Simulation summary

At the r2SCAN level, monoclinic Hg(SCN)2 [C2/m, No. 12] shows a high-frequency dielectric constant ε_∞ of 3.59, a lowest zone-centre optical mode frequency of 28 cm-1 and a frequency of the highest optical mode at the Γ point (LO–TO splitting included) of 2169 cm-1.
At the r2SCAN level, orthorhombic BiTeI [Pnma, No. 62] shows a high-frequency dielectric constant ε_∞ of 10.30. Experimentally, BiTeI (P3m1) has an electronic permittivity of 19 (in the basal plane).
According to r2SCAN, orthorhombic Ca2CdP2 [Cmc21, No. 36] has a high-frequency dielectric constant ε_∞ of 8.32, a lowest zone-centre optical mode frequency of 84 cm-1, a frequency of the highest optical mode at the Γ point (LO–TO splitting included) of 341 cm-1 and a mean polar phonon frequency of 184 cm-1.
According to r2SCAN, monoclinic CaMgTi2O6 [P21/m, No. 11] has a high-frequency dielectric constant ε_∞ of 5.64, a frequency of the lowest-lying optical mode of -147 cm-1 and a frequency of the highest optical mode at the Γ point (LO–TO splitting included) of 837 cm-1.
According to r2SCAN, monoclinic NaAsS2 [P21/c, No. 14] has a high-frequency dielectric constant ε_∞ of 5.63.
According to r2SCAN, orthorhombic Li2BeF4 [Ama2, No. 40] has a high-frequency dielectric constant ε_∞ of 1.65.
According to HSE06, tetragonal Hf2Au2GaAl [P-4m2, No. 115] has a high-frequency dielectric constant ε_∞ of 17.26, a lowest zone-centre optical mode frequency of 89 cm-1 and a frequency of the highest optical mode at the Γ point (LO–TO splitting included) of 289 cm-1.
At the r2SCAN level, trigonal Li2IBr [P3m1, No. 156] shows a high-frequency dielectric constant ε_∞ of 3.12.
According to r2SCAN, NaLiI2 [Pna21] has a high-frequency dielectric constant ε_∞ of 2.79.
At the r2SCAN level, chalcopyrite AgAlS2 [I-42d] shows a high-frequency dielectric constant ε_∞ of 5.26, a lowest zone-centre optical mode frequency of 37 cm-1, a frequency of the highest optical mode at the Γ point (LO–TO splitting included) of 492 cm-1 and a mean polar phonon frequency of 194 cm-1.
At the r2SCAN level, RbB2F7 [C2] shows a high-frequency dielectric constant ε_∞ of 1.81.
According to r2SCAN, CsAgCl2 [P4/nmm] has a high-frequency dielectric constant ε_∞ of 2.98, a frequency of the lowest-lying optical mode of 29 cm-1, a frequency of the highest optical mode at the Γ point (LO–TO splitting included) of 231 cm-1 and an Ag Einstein frequency (other atoms held fixed) of 82 cm-1.